Fddd RuAl2(111) on F-43m CdTe(110) by r2SCAN+rVV10 -> work of separation 1.28 J/m², shortest distance across 2.57 Å, interface dipole 0.0218 eV
Pcca BiGaO3(001) on F-43m AlP(110) by r2SCAN+rVV10 with HSE06 band edges -> valence offset (film less substrate) -1.42 eV, conduction offset (film less substrate) -0.742 eV
rock-salt ScBi (space group Fm-3m) by r2SCAN+rVV10 -> bulk modulus 66 GPa
orthorhombic GdScO3 (001)/tetragonal BaTiO3 (110) by r2SCAN+rVV10 -> work of separation 2.88 J/m², shortest distance across 1.96 Å, interface dipole 0.222 eV